Simulation summary

monoclinic hafnium oxide in P2₁/c, silver dopant on a hafnium site, charge -2, spin 1/2, about C1 symmetry, nucleus: Hf with 7 O at 1.99 to 2.27 Å, 3.7 Å from the atom with the most spin by PBEsol on HSE06 geometries (remark: hardly checked against measurements for such a metal; the isotropic part lacks core polarization) => isotropic hyperfine coupling constant of ¹⁷⁷Hf 14.9 MHz, ¹⁷⁷Hf dipolar HFC A_dip (A∥ = A_iso + 2A_dip) 1.33 MHz